Compound; Symmetry; System; Theory; net Bader charge on Hf in the ground state [e]
hexagonal La2O3; P-3m1; Hf replacing La neighboring Sr replacing La (Hf_La–Sr_La), charge -2, on the O site with 4 La at 2.37 to 2.45 Å, atom: Hf with 6 O at 2.08 to 2.18 Å, part of the defect; r2SCAN; 2.58